CH3CH2O on Rh(111) at an initial Cp coverage of 1.9 nm⁻², supercell area of 1.57 nm² / rev-vdW-DF2 / net Bader charge of the adsorbate -0.45 e / work-function difference between the surface with and without the adsorbate -0.21 eV / highest harmonic vibrational frequency of the adsorbate 3004 cm⁻¹